Computed values

Task: estimate the LDA on r2SCAN+rVV10 geometries result for a Pca2_1 ZrO2 (001) slab in vacuum (6 cation layers) (polarized along c, with OH⁻ and H⁺ bound to the positive and negative surfaces respectively, each at a coverage of 1 per 27 Å²) (remark: not checked against measurements; rough, as the bare film leaves this phase).
Answer: ΔE_rxn per pair of charges added to the faces (clean-slab reference, H2O consumed, exothermic if negative) -1.479 eV